DFT results

Compound  Functional  Remark  Defect formation energy at the boundary minus that of the same defect in bulk MoSi2 [eV]
diffusion of the interstitial H along the (211) twin boundary in C11b MoSi2  RPBE  not checked against measurements  -0.68